Simulation summary

formula, symmetry, functional, formation energy [eV per atom]
monoclinic Br2Pb3Te2, C2/m, r2SCAN+rVV10, -0.68
Hf11TiO12N8, Pmm2, DFT (r2SCAN), -2.91
Cu3AuIn4Te8, P1, r2SCAN+rVV10, -0.31
TiGe2O6, C2/c, DFT (r2SCAN), -2.27
In3AlP4, I-42m, DFT (r2SCAN), -0.47
monoclinic P2Se6Sn2, P21/c, r2SCAN+rVV10, -0.29
rhombohedral bismuth arsenide BiAs, R3m, rev-vdW-DF2, -0.03
rhombohedral La-Sc-Al compound LaScAl4, R-3m, r2SCAN+rVV10, -0.48
rhombohedral ordered Mg0.5Zn0.5Te0.5S0.5, R3m, r2SCAN+rVV10, -1.04
rhombohedral strontium palladium oxide Sr4PdO6, R-3c, DFT (r2SCAN), -2.45
Sr15Ge16RuO48, I4mm, DFT (r2SCAN), -2.33
triclinic FKO4SSn, P-1, r2SCAN+rVV10, -1.96
InGeS3, P-31m, DFT (r2SCAN), -0.56
monoclinic As8O32SnSr3Zr4, Cm, r2SCANh, -2.27
orthorhombic Sc-Mo compound Sc2Mo, Cmme, DFT (r2SCAN), 0.19
tetragonal Na-Pt-Zn compound NaPt2Zn4, P42/mnm, DFT (r2SCAN), -0.40
orthorhombic zirconium rhodium silicide Zr2Rh5Si3, Cmc21, DFT (r2SCAN), -1.00
monoclinic Pd-Au compound Pd3Au2, C2/m, DFT (r2SCAN), -0.08
NdScSn, I4/mmm, DFT (r2SCAN), -0.77
orthorhombic K-Pd-Hg compound K3PdHg2, Pnma, DFT (r2SCAN), -0.21
Ca2NiScPO3, P4/nmm, DFT (r2SCAN), -2.61
tetragonal rubidium calcium cadmium iodide Rb24CaCd7I40, I-4m2, HSEsol, -1.36
tetragonal Ti-Co-Pt compound TiCoPt2, P4/mmm, DFT (r2SCAN), -0.76
cubic ytterbium aluminum oxide Yb3Al5O12, Ia-3d, HSE06+D3, -3.40
thortveitite-type In2O7Si2, -, DFT (r2SCAN), -2.51
monoclinic calcium vanadium oxide Ca2V3O8, C2/m, r2SCAN+U, -2.84
Zn16PtSi15O48, P1, DFT (r2SCAN), -2.33
orthorhombic rubidium lead oxide Rb2PbO3, Cmc21, HSE06+D3, -1.27
Zn5Se4S, I-4m2, DFT (r2SCAN), -0.87
BaRuGa3, Cmcm, DFT (r2SCAN), -0.32
triclinic zirconium rhenium oxide Zr7ReO16, P1, DFT (r2SCAN), -3.40
La4Ru, C2/m, DFT (r2SCAN), -0.19